* a-Al$_2$O$_3$ slab with 7.2 surface OH per nm², reaction MoCl5 → MoCl4* + Cl* at a full inhibitor layer of octylphosphonic acid (bound by OctPO3H2 → OctPO3H2*; 4.5 per nm²), less one molecule per cell,, in-plane cell area 1.11 nm², pressure of the gas 10 Pa: transition-state theory on optB88-vdW//r²SCAN+rVV10 (remark: not checked against measurements; an unconfirmed saddle; one patch of a glass that a learned potential made; the reference layer relaxed to a lower form; the slab has a lower form; with estimated vibrations) log10(k/s⁻¹) from the adsorbed state at 400 °C -4.4
* a-HfO$_2$ slab with 6.7 surface OH per nm², reaction O-[C3H9Si]* + LaCp3 → O-La(C5H5)2* + [C3H9Si]C5H5 (LaCp3 = tris(cyclopentadienyl)lanthanum) at a full inhibitor layer of (dimethylamino)trimethylsilane (bound by SiMe3(NMe2) + H* → SiC3H9* + C2H7N; 2.5 per nm²), in-plane cell area 1.19 nm², pressure of the gas 10 Pa: transition-state theory on rev-vdW-DF2//r²SCAN+rVV10 (remark: not checked against measurements; one patch of a glass that a learned potential made; with estimated vibrations) log10(k/s⁻¹) from the adsorbed state at 250 °C -17.5
* clean (0001) surface of ruthenium, reaction Hf(NMe2)4 → C8H23HfN4* + H* (by C-H scission; Hf(NMe2)4 = tetrakis(dimethylamido)hafnium) at a full inhibitor layer of octylphosphonic acid (bound by OctPO3H2 → PC8H18O3* + ½ H2; 5.7 per nm²), in-plane cell area 1.57 nm², pressure of the gas 10 Pa: transition-state theory on optB88-vdW//r²SCAN+rVV10 (remark: not checked against measurements; a structure isn't fully relaxed; a surface atom is drawn up, over an unknown barrier; from a constrained structure, not a true saddle; with estimated vibrations) log10(k/s⁻¹) from the adsorbed state at 250 °C -82.0
* methylated amorphous SiO2 (a model of SiOCH), with 2.8 Si-CH3 and 1.4 OH per nm², carrying the product of O-H* + Mo(cht)(CO)3 → O-Mo(CO)3(cht·H)*, reaction Mo(CO)3(cht·H)* + H2 → Mo(CO)2(cht·H)(H2)* + CO, in-plane cell area 1.45 nm², pressure of the gas 10 Pa: transition-state theory on ωB97M-V//r²SCAN+rVV10 (remark: not checked against measurements; an unconfirmed saddle; one patch of a glass that a learned potential made; the ligand could probably leave far faster unaided; the precursor's own reaction is doubtful; the slab may have a lower form; with estimated vibrations) log10(k/s⁻¹) from the adsorbed state at 250 °C 2.9